Simulation summary

[PBEsol] zinc-blende SiC, manganese on the carbon site, net charge +2 e, 3 unpaired e⁻, Mn relaxed off-site as in an interstitial-vacancy complex (remark: from a small supercell, whose images affect the defect strongly): Mn–Si distance (7th nearest Si among the neighbors of Mn and of its original site) = 3.53 Å, longitudinal spring constant between manganese and its 7th nearest silicon atom among the neighbors of its relaxed and initial positions = -1.2 eV/Å²
[HSE06] diamond cubic Si, substitutional manganese, neutral defect with 3 unpaired electrons (remark: rough, as its electronic state depends on the k-points): minimum manganese–silicon separation r_min = 2.45 Å, k_stretch(Mn–Si) for the nearest Si = 7.0 eV/Å², Mn–Si distance (2nd to 4th nearest Si atoms) = 2.46 Å, radial force constant k_r between Mn and each of the 2nd to 4th closest neighbouring Si atoms = 5.3 eV/Å²